DFT results

Task: estimate the transition-state theory on optB88-vdW//r2SCAN+rVV10 result for the reaction BuSH → SBu* + H* (by S-H scission; BuSH = butanethiol) on surface-hydroxylated (-111)-oriented monoclinic HfO2 carrying 2.3 terminally bound and 2.3 bridged OH per nm² (1.31 nm² slab cell, gas phase at 10 Pa) (remark: r2SCAN+rVV10 missed its lab check on sticking probabilities; with estimated vibrations).
Answer: lg(k/s⁻¹) for the reaction starting from the adsorbed state, 250 °C 11.8

Task: estimate the transition-state theory on rev-vdW-DF2//r2SCAN+rVV10 result for the reaction [C6H6N]* + SiH3(NSi2H6) → NSi2H6* + [C6H6N]SiH3 at a full inhibitor layer of aniline (bound by aniline → C6H6N* + ½ H2; 5.4 per nm²), less one molecule per cell, on bare Cu(111) (1.48 nm² cell, gas at 10 Pa) (remark: not checked against measurements; a higher saddle may lie on the way; from a constrained structure, not a true saddle; the top may be a constrained point on the way into the layer; with estimated vibrations).
Answer: lg(k/s⁻¹) for the reaction starting from the adsorbed state, 250 °C -10.5

Task: estimate the transition-state theory on HSE06-D3(BJ)//r2SCAN+rVV10 result for the reaction O-H* + MoO2Cl2 → O-MoO2Cl* + HCl at a full inhibitor layer of octylphosphonic acid (bound by OctPO3H2 → OctPO3H2*; 4.5 per nm²), less one molecule per cell, on a-Al2O3 slab with 7.2 surface OH per nm² (1.11 nm² slab cell, gas phase at 10 Pa) (remark: not checked against measurements; from a constrained structure, not a true saddle; one patch of a glass that a learned potential made; the reference layer relaxed to a lower form; the slab has a lower form; the top may be a constrained point on the way into the layer; with estimated vibrations).
Answer: lg(k/s⁻¹) for the reaction starting from the adsorbed state, 400 °C 4.6

Task: estimate the transition-state theory on ωB97M-V//r2SCAN+rVV10 result for the reaction Ru(tmm)(CO)3 → Ru(tmm)(CO)2* + CO (Ru(tmm)(CO)3 = tricarbonyl(trimethylenemethane)ruthenium) at a full inhibitor layer of phenylphosphonic acid (bound by PhPO3H2 + OH* → PC6H6O3* + H2O; 3.4 per nm²), less one molecule per cell, on amorphous SiO2 with 4.1 OH per nm² (1.45 nm² cell, gas at 10 Pa) (remark: not checked against measurements; a higher saddle may lie on the way; an upper limit; from a constrained structure, not a true saddle; one patch of a glass that a learned potential made; the constraint may raise the top; the slab has a lower form; with estimated vibrations).
Answer: lg(k/s⁻¹) for the reaction starting from the adsorbed state, 250 °C -15.2

Task: estimate the transition-state theory on rev-vdW-DF2//r2SCAN+rVV10 result for the reaction MoO2Br2 → MoO2Br* + Br* on clean W(110) (1.13 nm² slab cell, gas phase at 10 Pa) (remark: this method missed its lab check on sticking probabilities; a higher saddle may lie on the way; a lower, reacted state exists; the saddle may be that of another motion).
Answer: lg(k/s⁻¹) for the reaction starting from the adsorbed state, 250 °C 12.3, log10(k_−1/s⁻¹) for the reverse step at 250 °C 11.2 and log10 of the site-normalized forward reaction rate in s⁻¹ at 250 °C, treating the reaction as irreversible 4.1

Q: What does transition-state theory on rev-vdW-DF2//r2SCAN+rVV10 give for the reaction Y(MeCp)3 → C18H20Y* + H* (by C-H scission, with the H going to the surface's N; Y(MeCp)3 = tris(methylcyclopentadienyl)yttrium) on bare TiN(100) (1.16 nm² cell, gas at 10 Pa) (remark: this method missed its lab check on sticking probabilities; with estimated vibrations)?
A: The lg(k/s⁻¹) for the reaction starting from the adsorbed state, 250 °C is 1.6.

Task: estimate the transition-state theory on rev-vdW-DF2//r2SCAN+rVV10 result for the reaction Hf(NMe2)4 → Hf(NMe2)3* + NMe2* (Hf(NMe2)4 = tetrakis(dimethylamido)hafnium) at a full inhibitor layer of diethyl disulfide (bound by Et2S2 → 2 C2H5S*; 2.5 per nm²) on clean Ru(0001) (1.57 nm² slab cell, gas phase at 10 Pa) (remark: not checked against measurements; the inhibitors move aside, over an unknown barrier; with estimated vibrations).
Answer: lg(k/s⁻¹) for the reaction starting from the adsorbed state, 250 °C -15.5